DFT results

According to r2SCAN+D3(BJ), TiZr$_2$SSe$_5$ [Cm] (+2% uniaxial strain along [010], other dimensions held) has an E$_{strain}$ of 3.383 meV/atom and a uniaxial stress σ (positive in tension) of 2.353 GPa.
At the DFT (PBE) level, TaNbP2 [C2] (-1% biaxial strain in the (010) plane) shows an E$_{strain}$ of 4.005 meV/atom and a mean in-plane stress σ$_∥$ (positive = tensile) of -3.921 GPa.
According to DFT-LDA, ZrHf$_3$O$_8$ [Amm2] (-2.4% uniaxial strain along [010], other dimensions held) (remark: doubtful: it includes the strain energy of another functional's geometry) has an E$_{strain}$ of 1.645 meV/atom.
At the DFT (PBEsol) level, Rb3CuO2 [P21/c] (+6.75% shear strain between [100] and [010]) shows an E$_{strain}$ of 3.616 meV/atom and a τ of 0.731 GPa.
According to SevenNet-0 (machine-learned potential), Cu$_2$NiCo [Imm2] (-1.5% uniaxial strain along [001]) has an E$_{strain}$ of 1.269 meV/atom and a uniaxial stress σ (positive in tension) of -2.391 GPa.
At the PET-MAD-S 1.6 (machine-learned potential) level, Sn$_8$AuPd [C222] (+0.8% uniaxial strain along [010]) shows an E$_{strain}$ of 0.220 meV/atom and a uniaxial stress σ (positive in tension) of 0.361 GPa.
According to DFT (PBE), magnesium metasilicate [R32] (-2.4% uniaxial strain along [1-100]) has an E$_{strain}$ of 5.133 meV/atom and a uniaxial stress σ (positive in tension) of -7.550 GPa.
According to RPBE, cubic scandium(III) nitride (+3% uniaxial strain along [001]) has an E$_{strain}$ of 8.821 meV/atom and a uniaxial stress σ (positive in tension) of 7.688 GPa.